Simulation summary

| Formula | Space group | System | Functional | Remark | Result |
|---|---|---|---|---|---|
| Sr$_2$AgAuBi$_2$ | P$\bar{4}$m2 | - | PBEsol | - | atomic volume 29.4 A^3/atom |
| Hf$_4$InC$_2$Sb(11$\bar{2}$0) | P$\bar{6}$m2 | film 6.7 angstroms in thickness | r2SCAN+SOC | doubtful: it includes the strain energy of another functional's geometry | surface energy 1.98 J/m^2 |
| TiVRu$_4$Ni$_2$ | Cmmm | - | RPA@r2SCAN | - | mixing energy relative to VRu$_2$Ni and TiRu$_2$Ni in the P4/mmm structure -0.410 meV/atom |
| Mn$_3$Al$_9$Si | P6$_3$/mmc | - | AM05 | doubtful: the moment doesn't fit the electron count, so bands are partly filled on this k-mesh | maximum local spin moment 1.138 μ_B |
| Ba$_2$MgS$_2$I$_2$ | I4/mmm | Cl substitutional on I, substituted fraction x = 1/18 | HSE06 | - | calculated maximum gap around the Fermi energy 3.341 eV; calculated gap between the highest occupied and lowest unoccupied levels 3.341 eV |
| Ba$_2$GaAl | R3m | - | r2SCAN+rVV10 | - | electronic DOS in a window of about ±0.4 eV centered on the Fermi energy 0.762 states/eV per atom |
| CdZnSeTe(010) | Cc | film 4.3 angstroms in thickness | HSE06 | - | average nearest-neighbor distance 2.501 Å; film thickness measured between the outermost atomic centers 3.071 Å; minimum atomic pair distance r$_{min}$ 2.387 Å |
| BaPdGa(110) | P2$_1$3 | film 9.6 angstroms in thickness | PBEsol | - | surface energy 0.70 J/m^2 |
| Mo$_3$S$_3$Se$_2$Te | P3m1 | neutral missing S atom (site 2 of 3), simulation box of 36 atoms | r2SCANh | doubtful: the moment doesn't fit the electron count, so bands are partly filled on this k-mesh | total spin magnetic moment of the cell 1 μ_B; maximum local spin moment 0.373 μ_B |
| As$_2$Se$_3$ (arsenic(III) selenide) | P$\bar{3}$m1 | ultrathin sheet, 1L | PBEsol+D3(BJ) | - | electron band mass 0.10 m0 |
| Ru$_4$Cu$_3$Al$_7$ | P4/mmm | - | LDA | - | electronic DOS in a window of about ±0.4 eV centered on the Fermi energy 0.359 states/eV per atom |
| Al2PAs | P1 | neutral H interstitial, 32-atom cell | DD-RSH-CAM | doubtful | total spin magnetic moment of the cell 0.500 μ_B; maximum local spin moment 0.124 μ_B |